First-principles data

We ran SG4 on Ga1 Mg1 Zn1 (No. 12) and found that its calculated band gap is 0.00 eV.
We ran r2SCAN on the (001) face of Co5 Mn6 Ni1 (No. 71) (t_film = 12.0 Å) and found that its calculated band gap is 0.00 eV.
We ran HSE12 on the (11-20) face of ordered Mg0.25Cd0.25Hg0.5Te (No. 160) (t_film = 6.9 Å) and found that its calculated band gap is 2.15 eV.
We ran HSE06 on the (11-20) face of Co2 Mo1 Rh1 (No. 156) (t_film = 5.3 Å) and found that its calculated band gap is 0.00 eV.